Calculated properties

## AgCo24Ir7Sc16 [C2/m]
r2SCAN results
V/N: 14.5 A^3/atom

## CHf4N4 [I4/m], (001) slab
r2SCAN results
surface energy σ: 1.81 J/m2